Simulation summary

The reaction O-H* + Hf(NMe2)4 → O-Hf(NMe2)3* + HNMe2 (Hf(NMe2)4 = tetrakis(dimethylamido)hafnium) at a full inhibitor layer of aniline (bound by aniline + OH* → C6H6N* + H2O; 3.3 per nm²), less one molecule per cell, on hydroxyl-covered hexagonal La2O3(0001) (OH coverage 10.0 nm⁻²) (10 Pa gas pressure, 1.20 nm² cell) was studied in transition-state theory on rev-vdW-DF2//r2SCAN+rVV10 (remark: not checked against measurements; the slab has a lower form; the surface has many forms, and lower ones may exist; with estimated vibrations), where its log10 of the rate constant of the reaction from the adsorbed state in s⁻¹ (250 °C) equals -2.3.
The reaction Si2Cl6 → Si2Cl5* + Cl* at a full inhibitor layer of aniline (bound by aniline → C6H6N* + ½ H2; 5.4 per nm²) on clean Cu(111) (10 Pa gas pressure, 1.48 nm² cell) was studied in transition-state theory on optB88-vdW//r2SCAN+rVV10 (remark: not checked against measurements; a surface atom is drawn up, over an unknown barrier; from a constrained structure, not a true saddle; its electronic state is in doubt; with estimated vibrations), where its log10 of the rate constant of the reaction from the adsorbed state in s⁻¹ (400 °C) equals -15.2.
Within transition-state theory on optB88-vdW//r2SCAN+rVV10, the reaction O-H* + Ru(EtCp)2 → O-Ru(EtCp)* + EtCpH (Ru(EtCp)2 = bis(ethylcyclopentadienyl)ruthenium) at a full inhibitor layer of (dimethylamino)trimethylsilane (bound by SiMe3(NMe2) + H* → SiC3H9* + C2H7N; 2.8 per nm²), less one molecule per cell, on native oxide of Co metal (wurtzite CoO(0001) model, 5.7 bridging OH groups per nm²) (10 Pa gas pressure, 1.40 nm² cell) (remark: not checked against measurements; this method nearly closes the oxide's gap; with estimated vibrations) is found to have a log10 of the rate constant of the reaction from the adsorbed state in s⁻¹ (250 °C) of -10.1.
The reaction O-[C6H11]* + Hf(NMe2)4 → O-Hf(NMe2)3* + [C6H11]NMe2 (Hf(NMe2)4 = tetrakis(dimethylamido)hafnium) at a full inhibitor layer of 3-hexyne (bound by hexyne + H* → C6H11*; 3.1 per nm²) on TiN(111) + 1 ML O (next-layer N sites) + 1/3 ML H (on O) (10 Pa gas pressure, 1.62 nm² cell) was studied in transition-state theory on rev-vdW-DF2//r2SCAN+rVV10 (remark: not checked against measurements; from a constrained structure, not a true saddle; other bonds change too; with estimated vibrations), where its log10 of the rate constant of the reaction from the adsorbed state in s⁻¹ (250 °C) equals -51.3.
Within transition-state theory on optB88-vdW//r2SCAN+rVV10, the reaction O-H* + MoCl5 → O-MoCl4* + HCl at a full inhibitor layer of phenylphosphonic acid (bound by PhPO3H2 + OH* → PC6H6O3* + H2O; 3.6 per nm²) on amorphous Al2O3 with 7.2 OH per 100 Å² of surface (10 Pa gas pressure, 1.11 nm² cell) (remark: not checked against measurements; a higher saddle may lie on the way; one patch of a glass that a learned potential made; the slab has a lower form; with estimated vibrations) is found to have a log10 of the rate constant of the reaction from the adsorbed state in s⁻¹ (400 °C) of -17.4.
The reaction CCTBA → C12H9Co2O6* + H* (by C-H scission; CCTBA = dicobalt hexacarbonyl tert-butylacetylene) at a full inhibitor layer of butanethiol (bound by BuSH → C4H9S* + ½ H2; 5.7 per nm²) on clean Ru(0001) (10 Pa gas pressure, 1.57 nm² cell) was studied in transition-state theory on rev-vdW-DF2//r2SCAN+rVV10 (remark: not checked against measurements; a surface atom is drawn up, over an unknown barrier; from a constrained structure, not a true saddle; with estimated vibrations), where its log10 of the rate constant of the reaction from the adsorbed state in s⁻¹ (250 °C) equals -52.2.
Within transition-state theory on rev-vdW-DF2//r2SCAN+rVV10, the reaction O-H* + MoCl5 → O-MoCl4* + HCl at a full inhibitor layer of phenol (bound by phenol + OH* → C6H5O* + H2O; 4.1 per nm²), less one molecule per cell, on amorphous SiO2 with 4.1 OH per 100 Å² of surface (10 Pa gas pressure, 1.45 nm² cell) (remark: not checked against measurements; one patch of a glass that a learned potential made; the slab has a lower form; with estimated vibrations) is found to have a log10 of the rate constant of the reaction from the adsorbed state in s⁻¹ (400 °C) of -5.1.
The reaction Ru(chd)(CO)2* + H2 → Ru(chd)(CO)(H2)* + CO on amorphous Ta2O5 with 4.7 OH per nm² on which Ru(chd)(CO)3 has adsorbed as Ru(chd)(CO)2* with release of CO (10 Pa gas pressure, 1.27 nm² cell) was studied in transition-state theory on rev-vdW-DF2//r2SCAN+rVV10 (remark: not checked against measurements; one patch of a glass that a learned potential made; the ligand could probably leave far faster unaided; the precursor's own reaction is doubtful; the slab has a lower form; with estimated vibrations), where its log10 of the rate constant of the reaction from the adsorbed state in s⁻¹ (250 °C) equals -5.2.
The reaction O-H* + Ru(PhEt)(Et-chd) → O-Ru(Et-chd)(PhEt·H)* (Ru(PhEt)(Et-chd) = (1-ethyl-1,4-cyclohexadiene)(ethylbenzene)ruthenium) on amorphous WO3 with 4.1 OH per nm² (a model of tungsten's native oxide) (1.46 nm² cell, gas at 10 Pa) was studied in transition-state theory on rev-vdW-DF2//r2SCAN+rVV10 (remark: this method missed its lab check on sticking probabilities; a lower path may exist; an electron probably moves on adsorption; crowded by its periodic images; one patch of a glass that a learned potential made; the adsorbed molecule is an ion; with estimated vibrations), where its log10 of the rate constant of the reaction from the adsorbed state in s⁻¹ (250 °C) equals 5.8.
The reaction Mo(CO)6 → MoC6O6(NH2)* (in which the surface's Si-N bond parts, with what it took from the surface in brackets) at a full inhibitor layer of octylphosphonic acid (bound by OctPO3H2 + NH2* → PC8H18O3* + NH3; 4.3 per nm²), less one molecule per cell, on amorphous Si3N4 with 4.3 NH2 and 4.3 NH per nm² (1.16 nm² cell, gas at 10 Pa) was studied in transition-state theory on optB88-vdW//r2SCAN+rVV10 (remark: not checked against measurements; from a constrained structure, not a true saddle; its edge-sharing tetrahedra may be unusually reactive; one patch of a glass that a learned potential made; the reference layer relaxed to a lower form; the slab has a lower form; with estimated vibrations), where its log10 of the rate constant of the reaction from the adsorbed state in s⁻¹ (250 °C) equals -31.3.
Within transition-state theory on optB88-vdW//r2SCAN+rVV10, the reaction Ru(tmm)(CO)3 → Ru(tmm)(CO)2* + CO (Ru(tmm)(CO)3 = tricarbonyl(trimethylenemethane)ruthenium) at a full inhibitor layer of acetic acid (bound by AcOH + OH* → C2H3O2* + H2O; 4.1 per nm²) on amorphous MoO3, OH coverage 4.1 nm⁻² (native MoOx model) (10 Pa gas pressure, 1.46 nm² cell) (remark: not checked against measurements; a structure isn't fully relaxed; from a constrained structure, not a true saddle; one patch of a glass that a learned potential made; the reference layer relaxed to a lower form; with estimated vibrations) is found to have a log10 of the rate constant of the reaction from the adsorbed state in s⁻¹ (250 °C) of -2.1 and a log10 of the reverse rate constant in s⁻¹ (250 °C) of 5.8.
The reaction MoO2Cl2 → MoO2Cl* + Cl* at a full inhibitor layer of aniline (bound by aniline → C6H6N* + ½ H2; 4.3 per nm²) on bare NiAl(110) (0.92 nm² cell, gas at 10 Pa) was studied in transition-state theory on rev-vdW-DF2//r2SCAN+rVV10 (remark: not checked against measurements; from a constrained structure, not a true saddle; the inhibitors move aside, over an unknown barrier; the top may be a constrained point on the way into the layer; with estimated vibrations), where its log10 of the rate constant of the reaction from the adsorbed state in s⁻¹ (400 °C) equals -0.7.
The reaction O-H* + Si2H6 → O-SiH3* + SiH4 on amorphous HfO2 with 6.7 OH per 100 Å² of surface (10 Pa gas pressure, 1.19 nm² cell) was studied in transition-state theory on optB88-vdW//r2SCAN+rVV10 (remark: r2SCAN+rVV10 missed its lab check on sticking probabilities; one patch of a glass that a learned potential made; with estimated vibrations), where its log10 of the rate constant of the reaction from the adsorbed state in s⁻¹ (250 °C) equals 0.9.
The reaction Hf(NMe2)4 → C8H23HfN4* + H* (by C-H scission; Hf(NMe2)4 = tetrakis(dimethylamido)hafnium) on clean RuO2(110) (10 Pa gas pressure, 1.18 nm² cell) was studied in transition-state theory on optB88-vdW//r2SCAN+rVV10 (remark: r2SCAN+rVV10 missed its lab check on sticking probabilities; its electronic state is in doubt; r2SCAN+rVV10's magnetism here may be an artefact; with estimated vibrations), where its log10 of the rate constant of the reaction from the adsorbed state in s⁻¹ (250 °C) equals 12.3.
The reaction [C2H5O]* + Ru(tmm)(CO)3 → [C2H5O]Ru(tmm)(CO)2* + CO (Ru(tmm)(CO)3 = tricarbonyl(trimethylenemethane)ruthenium) at a full inhibitor layer of ethanol (bound by EtOH → C2H5O* + ½ H2; 6.7 per nm²) on clean W(110) (10 Pa gas pressure, 1.48 nm² cell) was studied in transition-state theory on optB88-vdW//r2SCAN+rVV10 (remark: not checked against measurements; from a constrained structure, not a true saddle; with estimated vibrations), where its log10 of the rate constant of the reaction from the adsorbed state in s⁻¹ (250 °C) equals -39.5.
Within transition-state theory on HSE06-D3(BJ)//r2SCAN+rVV10, the reaction Si-H* + HfCp(NMe2)3 → Si-Hf(C5H5)(NMe2)2* + HNMe2 (HfCp(NMe2)3 = (cyclopentadienyl)tris(dimethylamido)hafnium) on Si0.5Ge0.5(100)-(2×1) slab with one H adsorbed on each atom of the surface dimers (10 Pa gas pressure, 1.22 nm² cell) (remark: r2SCAN+rVV10 missed its lab check on sticking probabilities; one random arrangement of the alloy; with estimated vibrations) is found to have a log10 of the rate constant of the reaction from the adsorbed state in s⁻¹ (250 °C) of 7.5.
Within transition-state theory on rev-vdW-DF2//r2SCAN+rVV10, the reaction [C2H3O2]* + Hf(NMe2)4 → NMe2* + [C2H3O2]Hf(NMe2)3* (Hf(NMe2)4 = tetrakis(dimethylamido)hafnium) at a full inhibitor layer of acetic acid (bound by AcOH → C2H3O2* + ½ H2; 7.2 per nm²), less one molecule per cell, on bare Pt(111) (1.67 nm² cell, gas at 10 Pa) (remark: not checked against measurements; from a constrained structure, not a true saddle; with estimated vibrations) is found to have a log10 of the rate constant of the reaction from the adsorbed state in s⁻¹ (250 °C) of -23.4.
The reaction MoOCl4 → MoCl4* + O* on clean TiC(100) (10 Pa gas pressure, 1.21 nm² cell) was studied in transition-state theory on rev-vdW-DF2//r2SCAN+rVV10 (remark: this method missed its lab check on sticking probabilities; with estimated vibrations), where its log10 of the rate constant of the reaction from the adsorbed state in s⁻¹ (250 °C) equals -3.3.
Within transition-state theory on rev-vdW-DF2//r2SCAN+rVV10, the reaction MoO2Cl2 → MoOCl2* + O* at a full inhibitor layer of pinacolborane (bound by HBpin → BC6H12O2* + ½ H2; 2.6 per nm²) on bare Mo(110) (1.54 nm² cell, gas at 10 Pa) (remark: not checked against measurements; from a constrained structure, not a true saddle; its electronic state is in doubt; the adsorbed precursor is ionized, so this holds only at about one per cell; the top may be a constrained point on the way into the layer; with estimated vibrations) is found to have a log10 of the rate constant of the reaction from the adsorbed state in s⁻¹ (400 °C) of -1.7.
The reaction Si-H* + Mo(NtBu)2(NMe2)2 → Si-(Mo(NtBu)2(NMe2)2·H)* (Mo(NtBu)2(NMe2)2 = bis(tert-butylimido)bis(dimethylamido)molybdenum) on Si(100)-(2×1):H with one H per dimer atom (10 Pa gas pressure, 2.36 nm² cell) was studied in transition-state theory on rev-vdW-DF2//r2SCAN+rVV10 (remark: this method missed its lab check on sticking probabilities; with estimated vibrations), where its log10 of the rate constant of the reaction from the adsorbed state in s⁻¹ (250 °C) equals 2.2.
The reaction O-H* + Si(nPr)(OMe)3 → O-Si(nPr)(OMe)2* + MeOH (Si(nPr)(OMe)3 = trimethoxy(propyl)silane) on amorphous TiO2 with 4.1 OH per 100 Å² of surface (10 Pa gas pressure, 1.46 nm² cell) was studied in transition-state theory on ωB97M-V//r2SCAN+rVV10 (remark: r2SCAN+rVV10 missed its lab check on sticking probabilities; one patch of a glass that a learned potential made; the saddle covers only part of the step; the saddle may be that of another motion), where its log10 of the rate constant of the reaction from the adsorbed state in s⁻¹ (250 °C) equals 7.0 and its log10 of the reaction probability per collision (250 °C) equals -0.8.
Within transition-state theory on optB88-vdW//r2SCAN+rVV10, the reaction Ru(chd)(CO)2* + H2 → RuH(CO)2(chd·H)* on hydroxylated monoclinic ZrO2(-111), with 4.5 bridging OH per nm², carrying the product of Ru(chd)(CO)3 → Ru(chd)(CO)2* + CO (10 Pa gas pressure, 1.33 nm² cell) (remark: not checked against measurements; other bonds change too; the adsorbed and transition states count from slightly different forms of the surface; the reference surface relaxed to a lower form; the saddle may be that of another motion; with estimated vibrations) is found to have a log10 of the rate constant of the reaction from the adsorbed state in s⁻¹ (250 °C) of 3.9.
The reaction Ge-H* + PH2(tBu) → Ge-tBu* + PH3 (PH2(tBu) = (tert-butyl)phosphine) on Ge(100)-(2×1):H with one H per dimer atom (10 Pa gas pressure, 1.28 nm² cell) was studied in transition-state theory on rev-vdW-DF2//r2SCAN+rVV10 (remark: this method missed its lab check on sticking probabilities; from a constrained structure, not a true saddle; with estimated vibrations), where its log10 of the rate constant of the reaction from the adsorbed state in s⁻¹ (250 °C) equals -5.8.